Na$_2$HCl (#166), +0.5% isotropic strain within the (10-10) plane / PBEsol+D3(BJ) / minimum optical phonon frequency ω$_{min}$ at the Γ point (imaginary modes negative) 150.6 1/cm
HfZrSe2Te2, sheet / MS2 / work function Φ 4.92 eV
HfPbSc$_2$O$_6$ (#148), under an applied pressure of 3 GPa / PBEsol+SOC / volume per atom 13.8 Å³/atom
Hf$_2$ZrBa$_3$O$_9$ (#123) / r²SCAN / mass density 7.623 g/cm³ / mean nearest-neighbour distance 2.256 Å / lattice parameter a 4.177 Å / c-axis lattice parameter 12.54 Å / average Hf-site bond length (5 nearest neighbors) 2.084 Å
Mo$_5$W$_3$N$_8$ (#156) / PBEsol (remark: doubtful: the average over energy may be far from the value at the Fermi level itself, and can even change the other way) / DOS near E$_F$ (about ±0.4 eV) 0.401 states/eV per atom
La3NbO7 (Cmcm) / PBE / longest center-to-vertex distance in the La coordination polyhedron 2.764 Å
Mg2GeSiN4 (Pc) / SevenNet-0 (machine-learned potential) / polycrystalline shear modulus in the Voigt-Reuss-Hill approximation 83.32 GPa / Young's modulus (Voigt–Reuss–Hill average) 212.9 GPa / Poisson's ratio (Voigt–Reuss–Hill average) 0.277 / polycrystalline longitudinal sound velocity 8.522 km s⁻¹ / aggregate shear-wave velocity V$_S$ 4.730 km s⁻¹ / Debye temperature Θ$_D$ from the average sound velocity 696.0 K
Al$_3$Ga$_3$P$_5$As (#156) / MACE-MPA-0 (machine-learned potential) (remark: without LO-TO splitting) / highest Γ-point phonon frequency 422 1/cm